DFT results

the SiCl4* → SiCl3* + Cl* step on Si-terminated CoSi2(111) at an acetylacetonate (acac) precoverage of 3.4 nm⁻² (1.49 nm² cell, acac: acetylacetonate) was studied in harmonic transition-state theory on optB88-vdW//rev-vdW-DF2 (remark: the same calculation in rev-vdW-DF2 missed its lab check on clean surfaces' barriers; the surface itself rearranges; the layer rearranges into a lower form than its reference; the layer has a lower arrangement that the search missed; the barrier may be too high, as the path starts above the reactants' lowest state; counts from the reactant's rearranged layer; the top may be too high, as its layer is in a higher form than the reactant's; the barrier may be too low, as DFT didn't follow the whole path; may be too fast, as any rise to the separated fragments isn't counted), where its log10 of the forward rate constant in s⁻¹ at 200 °C equals 7.0, its log10 of the forward rate constant in s⁻¹ at 300 °C equals 8.1 and its log10 of the forward rate constant in s⁻¹ at 400 °C equals 8.9. Within harmonic transition-state theory on RPBE//rev-vdW-DF2, the dissociation of adsorbed AlH(CH3)2 into adsorbed AlH(CH3) and CH3 on Al-terminated RuAl(100) with 13.0 preadsorbed F atoms per nm² (1.07 nm² cell) (remark: the surface itself rearranges; the barrier may be too high, as the path starts above the reactants' lowest state; the saddle has no imaginary mode on a rigid slab; the layer rearranges into a higher form than its reference, and a lower one may exist; the saddle is mainly another motion than the bond's breaking) is found to have a log10 of the forward rate constant in s⁻¹ at 200 °C of -6.9, a log10 of the forward rate constant in s⁻¹ at 300 °C of -3.9 and a log10 of the forward rate constant in s⁻¹ at 400 °C of -1.7. CH3CH(CH2)CH3 ligand loss, Al(CH3CH(CH2)CH3)2(C5H4Et)(ads) → Al(CH3CH(CH2)CH3)(C5H4Et)(ads) + CH3CH(CH2)CH3(ads), on the Al-terminated Ni2Al3(10-11) surface was studied in harmonic transition-state theory on RPBE//rev-vdW-DF2 (remark: an adsorbate's ring lies on the surface, and has nearly left its metal; the barrier may be too low, as DFT didn't follow the whole path), where its log10 of the forward rate constant in s⁻¹ at 200 °C equals 5.5, its log10 of the forward rate constant in s⁻¹ at 300 °C equals 6.7, its log10 of the forward rate constant in s⁻¹ at 400 °C equals 7.6 and its log10 k_b (s⁻¹ per site, unit coverages) at 300 °C equals 0.7. the decomposition step of surface-bound cyclic C(O)CHCHCHCHCH to cyclic CCHCHCHCHCH plus adsorbed O on Rh(100) was studied in harmonic transition-state theory on r²SCAN+rVV10//rev-vdW-DF2 (remark: the same calculation in rev-vdW-DF2 missed its lab check on barriers), where its log10 of the forward rate constant in s⁻¹ at 200 °C equals -5.2, its log10 of the forward rate constant in s⁻¹ at 300 °C equals -2.0, its log10 of the forward rate constant in s⁻¹ at 400 °C equals 0.2 and its log10 k_b (s⁻¹ per site, unit coverages) at 300 °C equals 3.0. Within harmonic transition-state theory on r²SCAN+rVV10//rev-vdW-DF2, the dissociation of Si(CH3)3(OC(CH3)(CHC(CH3)(O)))* into acac* and Si(CH3)3* on the Cu(111) surface (acac: acetylacetonate) (remark: the same calculation in rev-vdW-DF2 missed its lab check on barriers) is found to have a log10 of the forward rate constant in s⁻¹ at 200 °C of -2.7, a log10 of the forward rate constant in s⁻¹ at 300 °C of -0.1, a log10 of the forward rate constant in s⁻¹ at 400 °C of 1.8, a log10 k_b (s⁻¹ per site, unit coverages) at 300 °C of 1.1 and a common logarithm of the reaction probability per molecule striking the surface from the gas at 300 °C of -7.3. the surface reaction CH2CHCH(CH2)O* + O* ⟶ CH2CCH(CH2)O* + OH* on the Ir(100) slab was studied in harmonic transition-state theory on optB88-vdW//rev-vdW-DF2 (remark: the same calculation in rev-vdW-DF2 missed its lab check on barriers), where its log10 of the forward rate constant in s⁻¹ at 200 °C, per site at unit coverages equals 1.6, its log10 of the forward rate constant in s⁻¹ at 300 °C, per site at unit coverages equals 3.6, its log10 of the forward rate constant in s⁻¹ at 400 °C, per site at unit coverages equals 5.0 and its log10 k_b (s⁻¹ per site, unit coverages) at 300 °C equals 2.8. Within harmonic transition-state theory on rev-vdW-DF2, the reaction ZrCp2Cl2* + AlH2* → ZrCp2Cl* + AlH2Cl* on Al-terminated D023-ZrAl3(110) (remark: this method missed its lab check on barriers; the path may rise further; only an estimate, as no saddle converged) is found to have a log10 of the forward rate constant in s⁻¹ at 200 °C, per site at unit coverages of 10.1, a log10 of the forward rate constant in s⁻¹ at 300 °C, per site at unit coverages of 10.5, a log10 of the forward rate constant in s⁻¹ at 400 °C, per site at unit coverages of 10.7 and a log10 k_b (s⁻¹ per site, unit coverages) at 300 °C of 5.0. the reaction PH2* → PH* + H* on Pt(111) was studied in harmonic transition-state theory on rev-vdW-DF2 (remark: this method missed its lab check on barriers), where its log10 of the forward rate constant in s⁻¹ at 200 °C equals 11.3, its log10 of the forward rate constant in s⁻¹ at 300 °C equals 11.5, its log10 of the forward rate constant in s⁻¹ at 400 °C equals 11.7 and its log10 k_b (s⁻¹ per site, unit coverages) at 300 °C equals 4.9. Within harmonic transition-state theory on r²SCAN+rVV10//rev-vdW-DF2, the reaction Si3H8* → SiH3SiH2* + SiH3* on Ru/Si-terminated CsCl-type RuSi(110) precovered with 6.2 CO per nm² (0.97 nm² cell) (remark: the same calculation in rev-vdW-DF2 missed its lab check on clean surfaces' barriers; it may split as it lands; the barrier may be too high, as the path starts above the reactants' lowest state; the saddle has no imaginary mode on a rigid slab; the surface itself rearranges) is found to have a log10 of the forward rate constant in s⁻¹ at 200 °C of 0.9, a log10 of the forward rate constant in s⁻¹ at 300 °C of 2.8 and a log10 of the forward rate constant in s⁻¹ at 400 °C of 4.2. the reaction CH3CH2CH2CH* → CH3CH2CH2C* + H* on Si/Ti-terminated C54-TiSi2(131) (axes a < b < c) was studied in harmonic transition-state theory on rev-vdW-DF2 (remark: this method missed its lab check on barriers), where its log10 of the forward rate constant in s⁻¹ at 200 °C equals 5.9, its log10 of the forward rate constant in s⁻¹ at 300 °C equals 7.2, its log10 of the forward rate constant in s⁻¹ at 400 °C equals 8.1 and its log10 k_b (s⁻¹ per site, unit coverages) at 300 °C equals 8.7. Within harmonic transition-state theory on rev-vdW-DF2, the reaction (CH3)2NNH2* → N(CH3)2* + NH2* on Ru(0001) precovered with 5.9 Cl per nm² (1.02 nm² cell) (remark: this method missed its lab check on clean surfaces' barriers; may be too fast, as any rise to the separated fragments isn't counted) is found to have a log10 of the forward rate constant in s⁻¹ at 200 °C of 6.6, a log10 of the forward rate constant in s⁻¹ at 300 °C of 7.6 and a log10 of the forward rate constant in s⁻¹ at 400 °C of 8.3. Within harmonic transition-state theory on r²SCAN+rVV10//rev-vdW-DF2, the reaction Al(N(CH3)2)(dmap)* → Al(N(CH3)2)* + dmap* on Al/Cu-terminated θ-CuAl2(101) (dmap: 1-dimethylamino-2-propoxide) (remark: the same calculation in rev-vdW-DF2 missed its lab check on barriers; DFT didn't follow the whole path) is found to have a log10 of the forward rate constant in s⁻¹ at 200 °C of -2.7, a log10 of the forward rate constant in s⁻¹ at 300 °C of 0.3, a log10 of the forward rate constant in s⁻¹ at 400 °C of 2.4 and a log10 k_b (s⁻¹ per site, unit coverages) at 300 °C of 3.8. the reaction MoH2(EtCp)2* → MoH2(cyclo[C(CHCH3)CHCHCHCH])(EtCp)* + H* on Mo(110) precovered with 1.7 (EtCp) per nm² (1.75 nm² cell) was studied in harmonic transition-state theory on RPBE//rev-vdW-DF2 (remark: an adsorbate's ring lies on the surface, and has nearly left its metal; may be too fast, as any rise to the separated fragments isn't counted), where its log10 of the forward rate constant in s⁻¹ at 200 °C equals 2.2, its log10 of the forward rate constant in s⁻¹ at 300 °C equals 4.1 and its log10 of the forward rate constant in s⁻¹ at 400 °C equals 5.5. Within harmonic transition-state theory on optB88-vdW//rev-vdW-DF2, the conversion of adsorbed CH3O and adsorbed NH3 into adsorbed CH3OH and adsorbed NH2 on Hf/N-terminated HfN(100) (remark: the same calculation in rev-vdW-DF2 missed its lab check on barriers; a lower minimum lies just before the saddle) is found to have a log10 of the forward rate constant in s⁻¹ at 200 °C, per site at unit coverages of 0.8, a log10 of the forward rate constant in s⁻¹ at 300 °C, per site at unit coverages of 2.7 and a log10 of the forward rate constant in s⁻¹ at 400 °C, per site at unit coverages of 4.0. Within harmonic transition-state theory on rev-vdW-DF2, the dissociation of adsorbed SiH3CH3 into adsorbed CH3 and SiH3 on Si-terminated NbSi2(10-12) with 6.5 preadsorbed Br atoms per nm² (1.53 nm² cell) (remark: this method missed its lab check on clean surfaces' barriers; the surface itself rearranges; an adsorbed state may be short-lived; the layer rearranges into a higher form than its reference, and a lower one may exist) is found to have a log10 of the forward rate constant in s⁻¹ at 200 °C of -7.2, a log10 of the forward rate constant in s⁻¹ at 300 °C of -4.2 and a log10 of the forward rate constant in s⁻¹ at 400 °C of -2.1. Within harmonic transition-state theory on r²SCAN+rVV10//rev-vdW-DF2, the surface reaction Al(N(CH3)2)(C5H4C2H5)(ad) → Al(C5H4C2H5)(ad) + N(CH3)2(ad) on Al/Ir-terminated IrAl (110) (remark: the same calculation in rev-vdW-DF2 missed its lab check on barriers; an adsorbate's ring lies on the surface, and has nearly left its metal; the barrier may be far too high, as the path may not begin at the reactant's lowest pose) is found to have a log10 of the forward rate constant in s⁻¹ at 200 °C of -0.7, a log10 of the forward rate constant in s⁻¹ at 300 °C of 1.7 and a log10 of the forward rate constant in s⁻¹ at 400 °C of 3.4. the reaction Ni(CH3CH(CH3)NCHCHNC(CH3)CH3)(iPr-dad)* → Ni(iPr-dad)* + CH3CH(CH3)NCHCHNC(CH3)CH3* on Ni(111) (iPr-dad: 1,4-diisopropyl-1,4-diazabutadiene) was studied in harmonic transition-state theory on rev-vdW-DF2 (remark: this method missed its lab check on barriers; close to its periodic image, so may depend on the cell's size; the saddle has no imaginary mode on a rigid slab), where its log10 of the forward rate constant in s⁻¹ at 200 °C equals 0.6, its log10 of the forward rate constant in s⁻¹ at 300 °C equals 2.8 and its log10 of the forward rate constant in s⁻¹ at 400 °C equals 4.3. Within harmonic transition-state theory on optB88-vdW//rev-vdW-DF2, the reaction Al(C2H5)2(Cp)* → Al(C2H5)(Cp)* + C2H5* on Al-terminated NiAl(100) (remark: the same calculation in rev-vdW-DF2 missed its lab check on barriers; an adsorbate's ring lies on the surface, and has nearly left its metal) is found to have a log10 of the forward rate constant in s⁻¹ at 200 °C of 8.6, a log10 of the forward rate constant in s⁻¹ at 300 °C of 9.3, a log10 of the forward rate constant in s⁻¹ at 400 °C of 9.9 and a log10 k_b (s⁻¹ per site, unit coverages) at 300 °C of 5.3. the reaction SiH2I2* → SiH2I* + I* on Co/Si-terminated CoSi(100) precovered with 3.4 CH2CHCH2 per nm² (1.17 nm² cell) was studied in harmonic transition-state theory on r²SCAN+rVV10//rev-vdW-DF2 (remark: the same calculation in rev-vdW-DF2 missed its lab check on clean surfaces' barriers; the layer rearranges into a higher form than its reference, and a lower one may exist; it may split as it lands; the barrier may be too high, as the path starts above the reactants' lowest state; the slab's lower magnetic state isn't used), where its log10 of the forward rate constant in s⁻¹ at 200 °C equals 4.8, its log10 of the forward rate constant in s⁻¹ at 300 °C equals 6.2 and its log10 of the forward rate constant in s⁻¹ at 400 °C equals 7.1. MoI2* + H* → MoI* + HI* on Mo/Si-terminated tetragonal MoSi2(110) was studied in harmonic transition-state theory on r²SCAN+rVV10//rev-vdW-DF2 (remark: the same calculation in rev-vdW-DF2 missed its lab check on barriers; a lower path, on which other bonds change too, may exist), where its log10 of the forward rate constant in s⁻¹ at 200 °C, per site at unit coverages equals -9.2, its log10 of the forward rate constant in s⁻¹ at 300 °C, per site at unit coverages equals -5.4, its log10 of the forward rate constant in s⁻¹ at 400 °C, per site at unit coverages equals -2.6 and its log10 k_b (s⁻¹ per site, unit coverages) at 300 °C equals 11.8. I atom transfer from adsorbed SiH2I to the Si-terminated Mo5Si3(110) surface, leaving SiH2* was studied in harmonic transition-state theory on rev-vdW-DF2 (remark: this method missed its lab check on barriers), where its log10 of the forward rate constant in s⁻¹ at 200 °C equals 8.2, its log10 of the forward rate constant in s⁻¹ at 300 °C equals 9.0, its log10 of the forward rate constant in s⁻¹ at 400 °C equals 9.5 and its log10 k_b (s⁻¹ per site, unit coverages) at 300 °C equals 4.5. the reaction SiBr2N(CH3)2* → SiBrN(CH3)2* + Br* on Sc/Si-terminated ScSi(010) (axes c < a < b) was studied in harmonic transition-state theory on RPBE//rev-vdW-DF2 (remark: a reactant or product has no intact minimum; further bonds break past the saddle), where its log10 of the forward rate constant in s⁻¹ at 200 °C equals 11.3, its log10 of the forward rate constant in s⁻¹ at 300 °C equals 11.6 and its log10 of the forward rate constant in s⁻¹ at 400 °C equals 11.8. Within harmonic transition-state theory on rev-vdW-DF2, the reaction Al(EtCp)I* → AlI* + (EtCp)* on Al/Co-terminated CoAl(110) (remark: this method missed its lab check on barriers; an adsorbate's ring lies on the surface, and has nearly left its metal) is found to have a log10 of the forward rate constant in s⁻¹ at 200 °C of 7.5, a log10 of the forward rate constant in s⁻¹ at 300 °C of 8.4 and a log10 of the forward rate constant in s⁻¹ at 400 °C of 9.1. *SiF2CH3 decomposition to *CH3 + *SiF2 over the Ni/Si-terminated (010) facet of NiSi (lattice constants b < a < c) was studied in harmonic transition-state theory on optB88-vdW//rev-vdW-DF2 (remark: the same calculation in rev-vdW-DF2 missed its lab check on barriers), where its log10 of the forward rate constant in s⁻¹ at 200 °C equals 2.0, its log10 of the forward rate constant in s⁻¹ at 300 °C equals 3.8, its log10 of the forward rate constant in s⁻¹ at 400 °C equals 5.0 and its log10 k_b (s⁻¹ per site, unit coverages) at 300 °C equals 1.6. Within harmonic transition-state theory on r²SCAN+rVV10//rev-vdW-DF2, the reaction Ti(CH3)2Cp2* + H* → Ti(CH3)Cp2* + CH4* on N/Ti-terminated TiN(100) (remark: the same calculation in rev-vdW-DF2 missed its lab check on barriers) is found to have a log10 of the forward rate constant in s⁻¹ at 200 °C, per site at unit coverages of 3.2, a log10 of the forward rate constant in s⁻¹ at 300 °C, per site at unit coverages of 4.9, a log10 of the forward rate constant in s⁻¹ at 400 °C, per site at unit coverages of 6.0 and a log10 k_b (s⁻¹ per site, unit coverages) at 300 °C of -8.5.